crystal & symmetry & case & method & remark & substitution energy [eV] \\
\hline
MgZr$_2$Ir$_3$ & P4/mmm & iridium-site platinum (Pt$_{\mathrm{Ir}}$) (next to 6 Ir, 4 Mg and 4 Zr), sublattice concentration 1/12 & optB88-vdW & doubtful: it includes the strain energy of another functional's geometry & -0.28 \\
Ca$_3$RhZn$_3$ & P$\bar{1}$ & calcium-site strontium (Sr$_{\mathrm{Ca}}$) (8-fold site), sublattice concentration 1/12 & PET-OMat-S (machine-learned potential) & - & 0.22 \\
HfTa5C6 & P-3m1 & Zr substituting for Hf, 1 in 4 & PET-OMAD-S (machine-learned potential) & - & 0.10 \\
MgZr$_{12}$Al$_3$ & P4/mmm & aluminum-site tin (Sn$_{\mathrm{Al}}$) (site 1 of 2), sublattice concentration 1/6 & PET-OMat-S (machine-learned potential) & - & -0.26 \\
modified-fluorite RuO$_2$ & - & oxygen-site arsenic (As$_{\mathrm{O}}$), sublattice concentration 1/16 & HSE06 & - & 3.89 \\
Mg$_2$LaPd & Cmcm & magnesium-site lead (Pb$_{\mathrm{Mg}}$), sublattice concentration 1/12 & optPBE-vdW & - & -0.25 \\
Pt3Al & P4/mbm & Sb substituting for Al, 1 in 8 & HSE06 & - & 1.90 \\
AlB2-type TaB2 & P6/mmm & Au substituting for Ta, 1 in 24 & r2SCAN & - & 5.30 \\
In$_3$Se$_4$ & R$\bar{3}$m & selenium-site phosphorus (P$_{\mathrm{Se}}$) (3-fold site), sublattice concentration 1/16 & rVV10 & - & 1.19 \\
C54 TiSi$_2$ & Fddd & titanium-site silver (Ag$_{\mathrm{Ti}}$), sublattice concentration 1/12 & r²SCAN+SOC & - & 3.80 \\
γ'-MoC & P63/mmc & V substituting for Mo (site 1 of 2), 1 in 16 & r2SCAN & - & 0.13 \\
Y$_2$Ir$_3$Zn & R$\bar{3}$m & iridium-site rhodium (Rh$_{\mathrm{Ir}}$), sublattice concentration 1/12 & r2SCAN & - & 0.00 \\